First-principles data

formula & case & method & remark & result \\
\hline
a-SiO2 with a surface fluorine concentration of 4.1 at./nm² & etch step (*O)SiF3 + HF(g) + NH3(g) → *OH + NH3(g) + SiF4(g) (HF breaking the last Si-O back bond, with NH3 as the proton's relay; once the site has reacted with 1 HF), reaction site: Si, initial bonds to F: 1.56, 1.57 and 1.57 Å, to O: 1.61 Å, bond broken: 1.61 Å, cell area: 1.45 nm² & HSE06-D3(BJ)//r²SCAN+rVV10 & r2SCAN+rVV10 missed its lab check on barriers; a barrierless path may exist; a higher saddle may lie on the way; a lower adsorbed state, with the proton already passed, may exist; one patch of a glass that a learned potential made; one site of one small amorphous model; the saddle covers only a later part of the step; the surface is metastable, as it has a lower form & activation barrier (from the adsorbed state) 0.11 eV; overall barrier (largest rise from any state to a later one, desorption included) 1.09 eV \\
Si(111) with a monolayer of hydrogen (one H bound to each top Si) & reaction Si-H* + Si2Cl6 → Si-Si(SiCl3)Cl2* + HCl (ligand exchange on a hydrogen-ended surface; SiCl3 = trichlorosilyl), A_cell = 1.15 nm² & HSE06-D3(BJ)//r²SCAN+rVV10 & not checked against measurements & activation barrier (from the adsorbed state) 2.38 eV; transition-state energy (relative to the separated reactants) 1.88 eV; reverse barrier (from the adsorbed products) 1.94 eV; overall barrier (largest rise from any state to a later one, desorption included) 2.38 eV \\